Simulation summary

gas-phase silylation Ru(CH3)Cp(CO)2 + Si2H6 → Ru(SiH3)Cp(CO)2 + SiH3CH3 | transition-state theory with Eckart tunneling on r2SCAN-D4//ωB97X-D3(BJ) (remark: not checked against measurements; part of the path wasn't followed, so the barrier may be higher) | log10 of the rate constant in cm³ molecule⁻¹ s⁻¹ (100 °C, high-pressure limit) -35.0 | log10 of the rate constant in cm³ molecule⁻¹ s⁻¹ (200 °C, high-pressure limit) -30.9 | log10 of the rate constant in cm³ molecule⁻¹ s⁻¹ (300 °C, high-pressure limit) -28.1 | log10 of the rate constant in cm³ molecule⁻¹ s⁻¹ (400 °C, high-pressure limit) -26.2
wurtzite AlN co-doped with Ca (12.5% of cation sites) and Hf (12.5% of cation sites), σ = 0, single SQS configuration, Al36Ca6Hf6N48 | r²SCAN | longitudinal sound speed along c at open circuit 7.98 km/s
gaseous SiHF2⁺, singlet, cation of: difluorosilyl radical | ωB97X-D3(BJ) | zero-point energy 0.386 eV
MoCo2B4 (space group Immm), r2SCAN structure, axes a < b < c | HSE06 + Boltzmann transport with a constant relaxation time (remark: the same calculation in r2SCAN missed its lab check on Hall coefficients for a constant mean free path; a component's sign depends on the scattering that is assumed) | ordinary weak-field Hall coefficient at 295 K (negative if electron-like) (field along a) -0.175 ×10⁻¹⁰ m³/C | ordinary weak-field Hall coefficient at 295 K (negative if electron-like) (field along b) -1.80 ×10⁻¹⁰ m³/C | ordinary weak-field Hall coefficient at 295 K (negative if electron-like) (field along c) 0.450 ×10⁻¹⁰ m³/C | ordinary weak-field Hall coefficient at 295 K (negative if electron-like) (averaged over directions) -0.507 ×10⁻¹⁰ m³/C
tetragonal Nb4N3 (space group I4/mmm), Al substitutional on N, most stable of the symmetry-inequivalent sites | PBEsol on r2SCAN geometries (remark: not checked against measurements) | solution energy (against bulk Al and N2) 7.58 eV
C2H5(ads) → C2H4(ads) + H(ads) on θ-CuAl2(001) (Al termination, O precoverage 10.9 nm⁻²), A = 1.46 nm² | optB88-vdW//rev-vdW-DF2 (remark: the same calculation in rev-vdW-DF2 missed its lab check on clean surfaces' barriers; the surface itself rearranges; the layer rearranges into a higher form than its reference, and a lower one may exist; the layer has a lower arrangement that the search missed; may include a further rebuilding of the surface) | reverse activation barrier from the separately adsorbed products 0.51 eV
a regular In-O bond near the interface of amorphous HfO2 on amorphous InGaZn4O7, 0.7 Å into the amorphous InGaZn4O7 from interface 2, total charge 0, reaction: among the atoms of In-O + HF, a step that breaks Ga-F, Zn-O, Zn-O, Zn-O, O-Hf, Hf-O, Hf-O and O-H and forms Zn-F, Zn-O, Zn-O, O-Hf, O-Hf, Hf-O, Hf-O and O-H | HSE06 (remark: one path at one site in one model; an end point may not be fully relaxed; may include a change elsewhere in the stack; not checked against measurements) | reaction energy (final less initial state) 0.15 eV
gaseous LaMe2(OH), name: hydroxodimethyllanthanum | ωB97M-V without VV10//ωB97X-D3(BJ) (remark: not checked against measurements) | mean static electronic polarizability 12.3 Å³
RuAl (space group Pm-3m), Sn migration by the vacancy mechanism, on Ru's site, paired with a vacancy of Ru | PBEsol on r2SCAN geometries (remark: not checked against measurements; an upper bound; activation energies built on it missed their lab check) | migration barrier (in all three dimensions) 2.54 eV | top of the highest hop in which the guest moves (above the lowest guest-vacancy pair) 2.29 eV
an adatom of Sb on free-standing monolayer 1T-PtSe2 | rev-vdW-DF2 (remark: depends on the cell's size; not checked against measurements) | binding energy of the free neutral atom to the sheet (positive if bound) 1.51 eV
reduced-density amorphous InGaZnO4 (ρ = 4.75 g cm⁻³), O atom (neighbours Zn at 1.90 Å (which has 4 O), In at 2.05 Å (4 O), In at 2.10 Å (5 O); 2.63 Å from the defect) at interstitial H (charge 0; as H on metal; nearest metals In at 1.8 Å, Ga at 3.0 Å, Ga at 3.6 Å, Zn at 3.6 Å and Zn at 4.3 Å) | HSE06 on r2SCAN geometries (remark: a learned potential made the glass; the structure isn't a minimum in HSE06; this form is never the stable one in HSE06) | net s spin on the atom (in its PAW sphere) 0.005 electrons | net p spin on the atom (in its PAW sphere) 0.150 electrons
gas-phase reaction InMe2(NEtMe) → InMe2 + NEtMe | a collision-limit estimate on PBE0-D3(BJ) (remark: not checked against measurements) | log10 of an upper bound on the high-pressure rate constant in s⁻¹ (200 °C) -7.5 | log10 of an upper bound on the high-pressure rate constant in s⁻¹ (300 °C) -2.8 | log10 of an upper bound on the high-pressure rate constant in s⁻¹ (400 °C) 0.6
reactant-side complex (gas-phase ligand exchange, PtF6 + AlCl3 → PtClF5 + AlCl2F), triplet spin state | ωB97X-D3(BJ) | Pt-F distance (bond that the reaction breaks) 2.11 Å | Pt-F Mayer bond order (bond that the reaction breaks) 0.30 | Al-Cl distance (bond that the reaction breaks) 2.30 Å | Al-Cl Mayer bond order (bond that the reaction breaks) 0.65 | Pt-Cl distance (bond that the reaction forms) 4.50 Å | Pt-Cl Mayer bond order (bond that the reaction forms) 0.00
the gas-phase dissociation ZrMeF3⁻ → ZrMeF2 + F⁻ | ωB97M-V//ωB97X-D3(BJ) (remark: not checked against measurements) | dissociation energy at 0 K 3.86 eV
isolated system of one neutral technetium atom and one neutral ruthenium atom, spin treatment: unrestricted, state: lowest found | scalar-relativistic r2SCAN | expectation value of S² (1.3 Å apart) 3.76 | expectation value of S² (1.4 Å apart) 1.32 | expectation value of S² (1.5 Å apart) 1.18 | expectation value of S² (1.6 Å apart) 1.05 | expectation value of S² (1.8 Å apart) 1.01 | expectation value of S² (2 Å apart) 4.01
adsorbate-free Ag(111) surface, ordered monolayer of the thiol C18H38S (R-SH → RS* + ½ H2, R = octadecyl), molecules packed at 5.56 per nm², 2 to a cell | r2SCAN+rVV10 on rev-vdW-DF2 geometries (remark: not checked against measurements) | work function of the uncoated surface 4.53 eV
solution-phase equilibrium H3SiO4⁻ + [Mg(H2O)6]²⁺ ⇌ [Mg(H3SiO4)(H2O)5]⁺ + H2O (solvent: water), ligand, in any protonation state: silicate | LC-ωPBE-D3(BJ)/SMD//B3LYP-D4 with no outer waters (remark: the same calculation in ωB97M-V/SMD missed its lab check; the method's mean absolute error on like measurements is 8.8 log units) | log10 of the binding constant at 25 °C 8.0
cubic cobalt aluminide (space group Pm-3m), shear displacement of 1/2[1-11] across the (110) slip plane, εxx = εyy = −2%, with x and y in the plane | r²SCAN (remark: not checked against measurements) | unstable stacking fault energy (relaxed only along the normal) 1647 mJ/m² | fraction of the slip at the energy's maximum (relaxed only along the normal) 0.6 | greatest restoring stress (relaxed only along the normal) 19.34 GPa | fault energy after the whole slip (relaxed only along the normal) 1432 mJ/m²
gaseous Nb(NMe2)2⁻, triplet, anion of: bis(dimethylamido)niobium | PBE0-D3(BJ)//ωB97X-D3(BJ) (remark: the singlet is spin-contaminated, so the true gap is probably about twice this) | electronic energy of the singlet relative to the triplet 0.29 eV
SiClF2* → SiClF* + F* step on ruthenium/silicon-terminated CsCl-type RuSi(110) | optB88-vdW//rev-vdW-DF2 (remark: the same calculation in rev-vdW-DF2 missed its lab check) | activation barrier from the adsorbed reactant 1.11 eV
aqueous half-reaction [PtCl3(OH)(H2O)2] + 2 e⁻ ⇌ [PtCl3(OH)]²⁻ + 2 H2O | ωB97M-V/SMD//B3LYP-D4 with no outer waters and a literature proton hydration energy (remark: this method missed its lab check; the method's mean absolute error on like measurements is 0.49 V) | standard reduction potential vs SHE 1.04 V
unsupported (010) thin film of β-phase (C2/m) Ga2O3 with a thickness of 5 cation layers, clean slab, indexed to a 12.2 × 3.0 × 5.8 Å bulk cell | r2SCAN+rVV10 (remark: not checked against measurements; it may have no barrier to the lower form; only metastable) | surface stress along the cell's 5.81 Å edge (positive if tensile) -0.83 N/m | surface stress perpendicular to the cell's 5.81 Å edge (positive if tensile) 1.20 N/m | magnitude of the shear surface stress along the cell's 5.81 Å edge 0.00 N/m
single Al-for-Ni substitution (site depth 4.4 Å) in Ni-terminated δ-Ni2Si(100), lattice constants ordered b < a < c | rev-vdW-DF2 (remark: this method missed its lab check on pure metals; the clean slab may be magnetic) | substitution energy (Al taken from solid Al, Ni returned to ferromagnetic solid Ni) 0.65 eV
loss of Br⁻ from TaClBr4 on gas-phase electron attachment to leave neutral TaClBr3 | r2SCAN-D4//ωB97X-D3(BJ) (remark: not checked against measurements) | thermochemical threshold energy at 0 K -0.30 eV